Calculated properties

r2SCAN on HSE06 geometries gives C on B's site next to a vacancy of B in BN [F-43m] (charge -1, spin 1/2, about Cs symmetry, nucleus: N with 3 B at 1.47 to 1.48 Å, 2.75 Å from the atom with the most spin, mean of 2 alike) a ¹⁴N quadrupole coupling constant e²qQ/h of -2.54 MHz and a net spin within the atom's Voronoi cell of 0.102 electrons. r2SCAN on HSE06 geometries gives Na substituting for Al in wurtzite AlN (charge 0, spin 1, about Cs symmetry, nucleus: N with 3 Al at 1.82 to 1.84 Å and 1 Na at 2.20 Å, 3.55 Å from the atom with the most spin) a ¹⁴N quadrupole coupling constant e²qQ/h of -0.29 MHz and a net spin within the atom's Voronoi cell of 0.096 electrons. r2SCAN on HSE06 geometries gives Au in an interstitial position in wurtzite GaN [P6₃mc] (charge 0, spin 1/2, about C1 symmetry, nucleus: N with 4 Ga at 1.90 to 1.96 Å, 1.9 Å from the atom with the most spin) a ¹⁴N quadrupole coupling constant e²qQ/h of -1.19 MHz and a net spin within the atom's Voronoi cell of 0.071 electrons.